Computed values

r2SCAN predicts that an O atom (bonded to 2 Ga and 1 Zn at 1.84 to 1.99 Å) in amorphous InGaZnO4 of low density (5.24 g/cm³) (defect-free, quenched sample 2) (remark: such values missed their lab check; a learned potential made the glass) has a ¹⁷O quadrupolar coupling constant C_Q of 5.51 MHz and an asymmetry parameter of the nuclear quadrupole interaction of 0.32.